{"compound": "monoclinic ordered Sn0.75Ge0.25", "space_group": "Cc", "method": "rSCAN", "remark": "doubtful: it includes the strain energy of another functional's geometry", "enthalpy of mixing ΔH_mix with respect to pure Ia-3 tin and Ia-3 germanium [meV per atom]": 14.62}